formula & space group & theory & remark & ratio of the lattice thermal conductivity in HSE06 at 300 K in the best direction to that in the worst & lattice thermal conductivity in HSE06 at 300 K in the worst direction [W/(m K)] & mean lattice thermal conductivity at 300 K by the Boltzmann equation in HSE06 [W/(m K)] \\
\hline
tetragonal NiSb2O4 & #135 & Boltzmann equation in the hybrid HSE06 & without scattering by spins & 1.6 & 2.59 & 3.10 \\
orthorhombic CrF2 (chromium difluoride) & #61 & Boltzmann equation in the hybrid HSE06 & without scattering by spins & 5.9 & 1.49 & 5.52 \\